First-principles data

According to r2SCAN+SOC, the (101) surface of Ca5Zn4Ga (space group P4/mmm) (10.6 Å film) has a work function of 3.09 eV.